Computed values

With r²SCAN+rVV10, we obtain for the Pnma TiSi (001)/P4_2/mnm TiO2 (110) interface (remark: this method failed a lab check: work of separation) an ideal work of separation of 1.47 J/m^2.
Calculations on Ag (111) on top of TiC (001) (rock salt structure) with r²SCAN+rVV10 yield an ideal work of separation of 1.66 J/m^2, an adhesion energy Wad (capped at twice the metal's surface energy) of 1.66 J/m^2, a θc of 70 degrees and an interface distance d_int of 2.33 angstrom.